Simulation summary

At the ωB97X-D3(BJ) level, gaseous Ti(CH3)Cp2Cl shows a total dipole moment of 3.89 D.
According to HSE06, Hg on Ga's site in wurtzite GaN (space group P63mc) (charge 0, spin 1/2, about Cs symmetry, nucleus: Ga with 4 N at 1.92 to 1.96 Å, 5.18 Å from the atom with the most spin, mean of 2 alike) has a ⁶⁹Ga nuclear quadrupole coupling eQV_zz/h of -6.89 MHz, an electric field gradient asymmetry parameter of 0.63, a net spin within the atom's Voronoi cell of 0.003 electrons, a l = 1 component of the spin population in the atom's PAW sphere of 0.001 electrons and a d contribution to the site's PAW-sphere spin magnetisation of 0.003 electrons.
According to LAK on r2SCAN geometries, a Zn atom (bonded to 4 O at 1.94 to 2.04 Å) in amorphous In-Zn oxide (In:Zn = 1:3) (defect-free, quenched sample 5) (remark: such values missed their lab check; a learned potential made the glass; the sign means little, as η is near 1) has a ⁶⁷Zn quadrupole coupling C_Q (eQV_zz/h) of 13.3 MHz.
According to r2SCAN + harmonic transition-state theory, a Si dangling bond (backed by three Si, a centre of the Pb family) near the interface of SiO$_2$ on Si$_{0.75}$Ge$_{0.25}$(110) coherently strained to Si (0.9 Å into the Si0.75Ge0.25 from interface 1, total charge 0, reaction: Si-H + H2O → Si-OH + H2) (remark: one path at one site in one model; only H's modes are counted; no tunnelling; not checked against measurements) has a forward H/D kinetic isotope effect at 125 °C of 4.2, a forward H/D kinetic isotope effect at 400 °C of 2.6, a ratio of reverse rate constants for H and D, k$_r$(H)/k$_r$(D), at 125 °C of 1.9 and a ratio of reverse rate constants for H and D, k$_r$(H)/k$_r$(D), at 400 °C of 2.0.
At the DD-PBE0 on HSE06 geometries level, a substitutional cobalt impurity at the silicon site (CoSi) in zinc-blende SiGe (an ordered alloy, charge -1, spin 1, about Cs symmetry, nucleus: Si with 4 Ge at 2.39 to 2.41 Å, 3.96 Å from the atom with the most spin) shows a net spin within the atom's Voronoi cell of 0.014 electrons.
At the r2SCAN level, an O atom (bonded to 3 Ga; 3.73 Å from the defect) at interstitial H (charge -1; as a hydroxyl; nearest metals Ga at 2.3 Å, Ga at 2.5 Å, Ga at 2.6 Å, Zn at 2.7 Å and Ga at 2.9 Å) in amorphous GaZnO_x (Ga/Zn = 5/1) (remark: such values missed their lab check; a learned potential made the glass; metals trap two of the electrons) shows a ¹⁷O quadrupolar coupling constant C_Q of 5.52 MHz and a quadrupolar asymmetry parameter η$_Q$ of 0.38.
According to harmonic transition-state theory on rev-vdW-DF2, the reaction Ru(CH3)Cp(CO)2* → RuCp(CO)2* + CH3* on Ru(0001) precovered with 6.3 CH3 per nm² (supercell area of 1.59 nm²) (remark: this method missed its lab check on clean surfaces' barriers; the layer rearranges into a higher form than its reference, and a lower one may exist; the search may have missed a lower arrangement of the layer; may be too fast, as any rise to the separated fragments isn't counted) has a log₁₀ of the forward rate constant k$_f$ (s⁻¹) at 200 °C of 4.6, a log₁₀ of the forward rate constant k$_f$ (s⁻¹) at 300 °C of 6.0 and a log₁₀ of the forward rate constant k$_f$ (s⁻¹) at 400 °C of 7.0.
At the r2SCAN with HSE06 band edges + a polaron self-interaction correction level, a substitutional yttrium impurity at the aluminum site (YAl) in rhombohedral LaAlO$_3$ (space group R$\bar{3}$c) shows a zero-phonon line for electron capture in charge state +1 of 4.64 eV, a d$_{FC}$ (electron capture, initial charge state +1) of 1.20 eV, a ⟨ħω⟩ (e⁻ capture, initial q = +1) of 60 meV, a Huang–Rhys factor (lower bound) for electron capture in the +1 charge state of 20.0, a classical electron capture barrier for charge state +1 of 2.46 eV and an emission linewidth at 300 K for electron capture by the +1 charge state of 0.70 eV.
At the HISS level, N on O's site near the interface of amorphous Al2O3 on amorphous InGaZn4O7 (2.2 Å into the amorphous InGaZn4O7 from interface 1, at a site bonded to 4 Zn, Fermi level at the VBM of amorphous InGaZn4O7, against N2 molecules and O2 molecules) (remark: one site in one model; includes a wider rearrangement of the stack; not converged with the cell's size; not checked against measurements) shows an E$_{form}$(q = +3) of -0.36 eV and an E$_{form}$(q = +2) of 1.12 eV.
At the HSE06 level, an O vacancy decorated with 2 H atoms in the interfacial region of Al$_2$O$_3$ on cation-terminated In$_{0.5}$Ga$_{0.5}$As(001) (0.1 Å beneath interface 1 in In$_{0.5}$Ga$_{0.5}$As, upper cation-terminated (001) In$_{0.5}$Ga$_{0.5}$As–Al$_2$O$_3$ interface) (remark: one site in one model; one charge is only metastable; the passivant doesn't stay bonded at the defect; this method missed its lab check) shows a +4/+2 trap level above the In$_{0.5}$Ga$_{0.5}$As valence band edge of -0.91 eV and a +3/+2 trap level above the In$_{0.5}$Ga$_{0.5}$As valence band edge of -2.04 eV.
At the HSE06 level, a substitutional carbon impurity at the oxygen site (CO) in zircon (ZrSiO$_4$) (remark: an unsure finite-size correction; the host's gap may be too narrow) shows a (+6/+4) transition level above the valence band of 1.50 eV and a (+6/+4) transition level below the conduction band of 4.96 eV.
At the r2SCAN+rVV10 level, a gain peak (mostly the symmetric N-H stretch of hydrogen-bonded NH2 bonded to Hf and Si) in the infrared difference spectrum (after less before, reacting groups only, field normal to the surface, 20 cm-1 line width) of the step N-H* + HfCl4 → N-HfCl3* + HCl on β-Si3N4(0001) with 6.0 NH2 and 6.0 NH per nm² (1.5 nm² cell) (remark: not checked against measurements; the product may have lower forms) shows a ΔI$_{IR}$ gained per cell (equal-height single line) of 9.0 km/mol.
At the r2SCAN with a full core hole level, an O atom (neighbours Ga at 1.87 Å (which has 4 O), In at 2.13 Å (6 O), In at 2.16 Å (5 O)) in amorphous indium gallium zinc oxide with an atomic ratio of In:Ga:Zn = 4:2:3 (defect-free quenched configuration #6, spectral broadening 1 eV, measured ZnO peak used as the energy calibration standard) (remark: such values missed their lab check; a learned potential made the glass) shows an O K-edge onset energy (σ = 0.25 Mb) of 531.71 eV, an intensity-weighted mean energy of the O K-edge absorption (528–548 eV) of 538.64 eV, an E$_{peak}$ (O K-edge XAS, peak 1 of 4) of 533.5 eV, an energy of the 2nd of 4 maxima in the oxygen K-edge X-ray absorption spectrum of 536.0 eV, an oxygen K-edge NEXAFS peak position (3rd peak out of 4) of 543.7 eV and an energy of the 4th of 4 peaks in the oxygen K-edge X-ray absorption spectrum of 545.5 eV.
At the r2SCAN+rVV10 level, an individual W atom on the (0001) surface of Os shows a shortest distance to an Os atom at the transition state of the lowest-barrier hop of 2.32 Å, a z$_{TS}$ − z$_{top}$(clean) for the lowest-barrier hop of 1.79 Å, a Bader charge in the transition state (TS) of the easiest hop of 0.52 e and an absolute Hirshfeld spin moment of the adatom at the saddle point of the easiest hop of 0.00 μB.
At the PBEsol on r2SCAN+rVV10 geometries level, a freestanding (101)-oriented HfO$_2$ thin film 8 cation layers thick, cut from the ferroelectric orthorhombic Pca2_1 phase (polar direction c, strained -1.5% along both in-plane directions, no surface passivation) (remark: not checked against measurements) shows an excess energy of the equally strained parent bulk over the zero-strain bulk monoclinic polymorph (P21/c) of 79.7 meV per cation.
At the dielectric-dependent r2SCAN hybrid on r2SCAN geometries level, interstitial Mo at the Frank partial of vacancy type in Si (space group Fd-3m) (Burgers vector 1/3⟨111⟩, line along ⟨110⟩, fault plane (111), core structure: 5/7 ring, with every atom fourfold, one defect per 15.4 Å of line) (remark: the same calculation in r2SCAN missed its lab check) shows a defect–dislocation interaction energy at defect charge q = 0, with attraction counted as positive of 1.13 eV.
At the RPBE on PBEsol geometries level, Pd substituting for Ta at a ⟨100⟩ edge dislocation in Ta (space group Im$\bar{3}$m) (Burgers vector b = ⟨100⟩, ξ = ⟨011⟩, glide on (011), linear defect density of 1 per 9.3 Å) (remark: the same calculation in r2SCAN missed its lab check) shows an E$_b$ to the dislocation, positive if attractive of 0.77 eV.
At the PBEsol (partly with r2SCAN force constants) + T-matrix level, the lithium interstitial (Li$_{\mathrm{i}}$) in ZnInGaO$_4$ (space group R3m) (ordered model, q = +1) (remark: not checked against measurements; the defect's scattering is probably a little low; a charged defect's resonance can depend on the cell's size; the real, disordered material conducts heat much less well) shows a lowest phonon resonance frequency (sharp or broad resonance) in the scattering phase shifts of 3.9 THz.
According to transition-state theory on r2SCAN+rVV10, the reaction P=O + HCl → P(Cl)-OH of one molecule with one P=O bond in phosphosilicate glass with one P to eight Si (modelled as Si32P4O74) (at one 1.45 Å bond picked as typical, with the attacked P bonded to O at 1.45, O at 1.57, O at 1.58 and O at 1.58 Å, and the double bond's O to 1 P) (remark: not checked against measurements; the glass is a bond-switching model; no tunnelling or back reaction) has a log10(A/s⁻¹) at 900 °C (ZPE term included in A) of 11.3.
At the PBEsol ΔSCF on r2SCAN+rVV10 geometries level, a Si atom (bonded to 3 H, and to Co and Si of the surface) of intact adsorbed SiH3 on CoSi$_2$(111) without adsorbates, its outer trilayer consisting of one Co plane between two Si planes (adsorbed at a surface density of 0.91 × 10¹⁴ per cm²) (remark: its lab check passed, but had no case like this) shows a Si 2p3/2 BE (vs. E$_F$, one-point calibration to experiment) of 99.95 eV and a Si 2p3/2 binding energy shift relative to the substrate peak of 0.38 eV.
According to r2SCAN on HSE06 geometries, a substitutional technetium impurity at the indium site (TcIn) in bixbyite In$_2$O$_3$ (charge +1, spin 3/2, on the In site with 6 O at a mean 2.18 Å, about S6 symmetry, nucleus: In with 6 O at 2.12 to 2.22 Å, 3.84 Å from the atom with the most spin, mean of 6 alike) has a C$_Q$(¹¹⁵In) of -117 MHz and a net spin within the atom's Voronoi cell of 0.003 electrons.
At the r2SCAN with a full core hole level, an O atom (neighbours Zn at 1.97 Å (which has 4 O), Zn at 2.03 Å (4 O), In at 2.11 Å (5 O), In at 2.31 Å (6 O); 2.23 Å from the defect) at an O vacancy (charge +2; the missing O was bonded to 2 In and 2 Zn; nearest metals Zn at 1.7 Å, In at 2.2 Å, In at 2.3 Å, Zn at 2.9 Å and Zn at 3.2 Å) in amorphous In-Zn oxide (In:Zn = 1:2) (remark: such values missed their lab check; a learned potential made the glass) shows a ΔE$_{onset}$ (O K-edge XAS, relative to the same atom without the defect) of -0.09 eV and an O K-edge XAS spectral centroid relative to that of the same atom in the absence of the defect of -0.16 eV.
At the r2SCAN level, N_O near the a-HfO$_2$/a-In$_3$GaZn$_2$O$_8$ interface (0.5 Å into the amorphous In3GaZn2O8 from interface 1, at a site bonded to 1 Ga + 1 Hf + 1 Zn, Fermi level at the VBM of amorphous In3GaZn2O8, against N2 molecules and O2 molecules) (remark: one site in one model; includes a wider rearrangement of the stack; not converged with the cell's size; its depth differs with its charge; not checked against measurements) shows an E$_{form}$(q = +4) of 2.69 eV.
According to HSE06 ΔSCF on r2SCAN geometries, a vacancy on the arsenic sublattice adjacent to a substitutional silicon impurity at the gallium site (VAs–SiGa) in CuAu-I ordered InGaAs$_2$ (In and Ga in alternate (001) planes (the real alloy is mostly random), charge 0, atom: Si with 3 As at 2.44 to 2.47 Å, part of the defect) (remark: such values missed their lab check; one k-point can split like atoms by about 0.3 eV; the frozen core may make Si's shifts 10 to 20% too large) has a Si 2p BE shift referenced to the silicon-on-gallium defect with charge +1 of -1.43 eV.
According to PBE0-D3(BJ)/SMD//B3LYP-D4, Si nitride Si-N scission by NH$_3$ (Si(NH$_2$)$_3$-NH$_2$ cluster, aqueous phase) (1 M etchant, 3 more waters treated explicitly, associative channel) (remark: this method missed its lab check; the change with temperature is unreliable; ωB97M-V's Si-N barriers are far below those from measured etch rates) has a log10 of the per-bond transition state theory rate in s⁻¹ at 80 °C in 1 M etchant of 2.5.
At the PBEsol level, vacancy-compensated, anion-doped Pca2₁ HfO$_2$ with N on 3.12% of anion sites and 1.56% of O sites empty (single-domain (001)-oriented film, 0% biaxial strain, Hf$_{32}$O$_{61}$N$_2$ supercell, axis 1 along the long axis, axis 3 along the polarization referenced to fluorite) (remark: not checked against measurements) shows a d$_{33}$,f along the film normal of -2.63 pm/V.
According to PBEsol on HSE06 geometries, a vacancy on the hafnium sublattice adjacent to a substitutional tungsten impurity at the hafnium site (VHf–WHf) in HfZrO$_4$ (space group Pc) (polar orthorhombic phase, Hf and Zr in alternate (001) planes, charge -3, spin 1/2, about C1 symmetry, nucleus: Zr with 7 O at 2.04 to 2.27 Å, 3.49 Å from the atom with the most spin) has a net spin within the atom's Voronoi cell of 0.008 electrons.
According to BEEF-vdW on rescaled rev-vdW-DF2 geometries, Ir in place of one Co atom 0.9 Å below the Co/Si-terminated CoSi(100) surface (remark: the same calculation in rev-vdW-DF2 missed its lab check on pure metals) has a segregation energy ΔE$_{seg}$ referenced to a like site 4.3 Å beneath the surface (negative values favour this site) of -0.50 eV.
At the r2SCAN level, an O atom (bonded to 1 In and 2 Zn; 3.91 Å from the defect) at an O vacancy with one H 3.6 Å away (charge -1; as H on metal; the missing O was bonded to 1 Ga and 3 Zn; the metals nearest to the vacant site are Zn at 1.2 Å, Ga at 1.6 Å, Zn at 2.4 Å, Ga at 3.0 Å and Ga at 3.5 Å) in amorphous In-Ga-Zn oxide (In:Ga:Zn = 1:3:2) (remark: such values missed their lab check; a learned potential made the glass; metals trap two of the electrons, and in HSE06 such forms are almost never as stable as charge +1) shows a ¹⁷O quadrupolar coupling constant C_Q of 5.04 MHz and a quadrupolar asymmetry parameter η$_Q$ of 0.75.
According to rev-vdW-DF2, SiH$_3$CH$_3$ on the Si-terminated tetragonal MoSi$_2$(112) surface at an initial Br coverage of 6.5 atoms/nm² (supercell area of 1.24 nm²) (remark: the surface itself rearranges; the layer has a lower arrangement that the search missed) has a carbon–hydrogen bond length in the adsorbate of 1.10 Å, a carbon–silicon bond length in the adsorbate of 1.88 Å and a longest intra-adsorbate Si-H bond length of 1.50 Å.
At the DD-r2SCAN level, Pt on Ge's site in rutile GeO2 (space group P42/mnm) (net spin 1 μB at charge +1 and 0 μB at charge 0) shows a total mass-weighted distortion ΔQ (+1/0) of 0.86 amu^½ Å and a largest atom displacement on changing charge state, +1/0 of 0.06 Å.
At the HSE06 on r2SCAN geometries level, an In atom (neighbours O at 2.09, 2.14, 2.15, 2.25 and 2.33 Å; nearest metal Zn at 3.09 Å; 2.21 Å from the defect) at an O vacancy with one H 3.1 Å away (charge 0; as H on metal; the missing O was bonded to 3 In and 1 Zn; the metals nearest to the vacant site are In at 1.8 Å, In at 2.2 Å, In at 2.2 Å, In at 3.4 Å and In at 3.5 Å) in amorphous InZnO_x (In/Zn = 2/1) (remark: a learned potential made the glass; the structure isn't a minimum in HSE06; this form is never the stable one in HSE06) shows a s-like net spin within the atom's PAW radius of 0.007 electrons, a p contribution to the atom's net spin in its projector augmented-wave (PAW) sphere of 0.006 electrons and a l = 2 spin population in the atom's PAW augmentation sphere of 0.004 electrons.